Q: What does DFT (r2SCAN) give for NiCoTe6 [R-3]?
A: The net moment is 0.00 μB/atom.